OH-terminated α-cristobalite SiO2(101), 4.9 single SiOH/nm², reaction O-Fe(acac)2* + H2O → O-Fe(OH)(acac)* + Hacac (co-reactant's ligand exchange; following O-H* + Fe(acac)3 → O-Fe(acac)2* + Hacac; the grafted Fe is bonded to one O of the surface), in-plane supercell area 1.63 nm² | transition-state theory on r2SCAN+rVV10 (remark: this method missed its lab check on barriers; a higher saddle may lie on the way; a lower path may exist; the products lie above the transition state) | log10 of the rate of crossing the barrier in s⁻¹ (from the gas at 1 Torr, per free site, 100 °C) 0.7 | log10 of the rate of crossing the barrier in s⁻¹ (from the gas at 1 Torr, per free site, 200 °C) 0.8 | log10 of the rate of crossing the barrier in s⁻¹ (from the gas at 1 Torr, per free site, 300 °C) 0.9 | log10 of the rate of crossing the barrier in s⁻¹ (from the gas at 1 Torr, per free site, 400 °C) 0.9 | log10 of the rate constant of crossing the barrier in s⁻¹ (from the adsorbed state, 100 °C) 1.3 | log10 of the rate constant of crossing the barrier in s⁻¹ (from the adsorbed state, 200 °C) 3.6
inward diffusion of H at the Si-terminated hexagonal MoSi2(10-11) surface, the most weakly bound atom of an adsorbed layer of 9.8 H atoms/nm² (7 per cell), with the others left on the surface, from its most stable site on the surface to that up to 2.15 Å deep | rev-vdW-DF2 (remark: not checked against measurements) | overall barrier (without zero-point energy) 1.30 eV | zero-point correction to the barrier -0.01 eV | rate prefactor (300 °C) 6.8e+12 s⁻¹
pristine Ge(001)(2×1), band of the symmetric Si-Cl stretch of Cl bonded to Si (one mode per cell) at the reacting site after the step SiH2Cl2(g) → SiHCl2* + H* (at the two atoms of one dimer (bare Ge and bare Ge)), 2.6 nm² per periodic cell | DFT (PBEsol) (remark: not checked against measurements; the product may have lower forms; rough, from few k-points) | infrared intensity (per cell, summed over both in-plane directions) 1.0 km/mol
amorphous indium gallium oxide with an atomic In:Ga ratio of 1:1, O atom (neighbours Ga at 1.90 Å (which has 4 O), Ga at 1.96 Å (4 O), In at 2.13 Å (5 O)), melt-quench model no. 8, without defects, 1 eV smearing, energy calibration from the experimental ZnO peak position | r2SCAN with half a core hole (remark: such values missed their lab check; a learned potential made the glass) | onset of the O K-edge absorption (where the cross-section reaches 0.25 Mb) 532.03 eV | centroid of the O K-edge absorption (over 528 to 548 eV) 538.77 eV | peak energy of the O K-edge absorption (1st of 2 peaks) 534.4 eV | peak energy of the O K-edge absorption (2nd of 2 peaks) 538.1 eV
quartz-type GeO2, B dopant on a Ge site (BGe), charge -1, C2 symmetry, local vibrational mode: the highest of 4, in a phonon gap | HSE06 at r2SCAN's lattice (remark: its lab check passed, but had no case like this) | harmonic wavenumber 818 cm-1
WS2 in the monolayer limit, one impact of a neutral 25 eV Ar atom, incident along the normal, aimed at a point 0.1 Å from the highest W atom, on a line that passes 1.77 Å from S at the top and 1.80 Å from S at the top, slab at 0 K | r2SCAN molecular dynamics (remark: not checked against measurements; one trajectory, not a mean) | kinetic energy of the reflected Ar 6.78 eV | share of its energy that the reflected Ar keeps 27.1 % | exit angle of the reflected Ar (from the normal) 2 degrees | scattering angle of the reflected Ar (from its incident direction) 178 degrees
an O vacancy with added S near the interface of amorphous HfO2 on amorphous In3GaZn2O8, 0.1 Å into the amorphous HfO2 from interface 1 | TASK (remark: one site in one model; the glass itself may hold the carrier; the defect moves or rebonds away from this site; includes a wider rearrangement of the stack; its depth differs with its charge; the same calculation in HSE06 missed its lab check) | transition level above valence band of amorphous In3GaZn2O8 (+6/+4) 0.50 eV | transition level above valence band of amorphous In3GaZn2O8 (+4/0) 0.67 eV
diamond (C), Sb on a lattice site (SbC), charge 0, spin 1/2, about C3v symmetry, nucleus: Sb with 7 C at 1.87 to 2.58 Å, part of the defect and with the most spin | HSE06 hybrid DFT (remark: the cell is far too small for this state) | quadrupole coupling eQVzz/h of ¹²¹Sb 45.9 MHz | field-gradient asymmetry η 0.00 | net spin on the atom (in its Voronoi cell) 0.055 electrons | net s spin on the atom (in its PAW sphere) 0.002 electrons | net p spin on the atom (in its PAW sphere) 0.033 electrons | net d spin on the atom (in its PAW sphere) 0.021 electrons
NiCl2(10-14) surface, ligand transfer Cl* + HBr → Br* + HCl, which hands Br to a top Ni atom (originally bonded to 5 Cl), 1.44 nm² slab cell | r2SCAN+rVV10 | length of the new Br-Ni bond in the product 2.53 Å
a Si dangling bond (backed by three Si) near the interface of HfO2 on Si(001), 0.6 Å into the Si from interface 1, the upper (001) face of Si against HfO2, total charge 0, reaction: Si-F + H2O → Si-OH + HF | r2SCAN meta-GGA (remark: one path at one site in one model; the bonds that change differ from those named; an end point may not be fully relaxed; not checked against measurements) | forward barrier 0.92 eV
N on O's site in amorphous Ga-Zn oxide (Ga:Zn = 1:2), at an O site originally bonded to Ga at 1.77 Å, Zn at 1.90 Å, Zn at 1.96 Å | HSE06 hybrid DFT (remark: a learned potential made the glass; not checked against measurements, and a related check on crystals missed; a single hole may be bound too weakly; one site in one model) | effective correlation energy U 0.12 eV
bare TiN(100) surface, intact adsorbed Si(nPr)(OMe)3, surface concentration Γ = 0.56 nm⁻² | r2SCAN on r2SCAN+rVV10 geometries | work function with the adsorbate 2.42 eV